Computed values

GFN1-xTB (tight binding) gives GaAlAsP [Pm] an E_mix (ref. GaAlAs2 and GaAlP2, both Pmn21) of -24.78 meV per atom.